Simulation summary

We ran HSE06 ΔSCF on r²SCAN+rVV10 geometries on a surface Hf atom (bonded to 3 O and 4 F; 2.2 Å below the surface's top heavy atom; one of 3 alike) of monoclinic HfO<sub>2</sub> (-111) surface after fluorination (18.3 × 10¹⁴ F atoms/cm²) (remark: its lab check passed, but had no case like this; the surface is metastable, as it has a lower form; its calibration, in a metal, may not carry over; less sure for a transition metal in a compound) and found that its core-level Hf 4f7/2 binding energy (from the vacuum level, calibrated to one measured line) is 24.86 eV.